DFT results

| formula | system | theory | remark | result |
|---|---|---|---|---|
| amorphous InGaZnO4 of low density (5.53 g/cm³) | Zn atom (neighbours O at 1.89 and 1.92 Å; nearest metal Zn at 2.45 Å; 2.24 Å from the defect) with the most spin in its sphere at an O vacancy holding one H (charge 0; as H on metal; the missing O was bonded to 1 In and 2 Zn; nearest metals Zn at 1.5 Å, Zn at 2.2 Å, In at 2.3 Å, Ga at 3.0 Å and Zn at 3.4 Å) | HSE06 on r2SCAN geometries | a learned potential made the glass; it may ionize in a larger cell; this form is never the stable one in HSE06 | net s spin on the atom (in its PAW sphere) 0.103 electrons; net p spin on the atom (in its PAW sphere) 0.064 electrons; net d spin on the atom (in its PAW sphere) 0.003 electrons |
| amorphous indium gallium zinc oxide with an atomic ratio of In:Ga:Zn = 1:3:6 | H atom (neighbours Zn at 1.66 Å (which has 3 O), Zn at 1.76 Å (3 O); nearest O at 2.67 and 2.84 Å) at an O vacancy holding one H (charge 0; as H on metal; the missing O was bonded to 1 Ga and 3 Zn; nearest metals Zn at 1.8 Å, Zn at 2.0 Å, Ga at 2.2 Å, Zn at 2.5 Å and Zn at 3.2 Å) | HSE06 on r2SCAN geometries | a learned potential made the glass; this form is never the stable one in HSE06 | net s spin on the atom (in its PAW sphere) 0.015 electrons |
| amorphous In-Ga-Zn oxide (In:Ga:Zn = 1:4:1) | H atom (neighbours Ga at 1.82 Å (which has 4 O), Ga at 1.85 Å (5 O); nearest O at 2.64 and 2.69 Å) at an O vacancy holding one H (charge 0; as H on metal; the missing O was bonded to 2 Ga; nearest metals Ga at 1.7 Å, Ga at 2.1 Å, Ga at 2.7 Å, Zn at 2.8 Å and Zn at 3.1 Å) | r²SCAN | a learned potential made the glass; it may ionize in a larger cell; this form is never the stable one in HSE06 | net s spin on the atom (in its PAW sphere) 0.035 electrons |